* ordered In0.75Ga0.25P0.5As0.5(010) slab [Cm, no. 8], t_film = 10.4 Å: DFT-PBEsol computed band gap 0.87 eV
* polar orthorhombic zirconia(100) slab, t_film = 7.8 Å: HSE06@PBE ionization energy 8.55 eV
* Li2Sc2Te3Se [R3m]: revPBE mean electron effective mass 1.56 m_e
* α-tin monoxide [P4/nmm, no. 129], 2D slab, number of layers: 2: r2SCAN+D3(BJ) ionization energy 4.69 eV; vs experimental value: SnO (P4/nmm): ionisation energy = 4.65 eV (film, p-type, measured in air, photoelectron spectroscopy in air)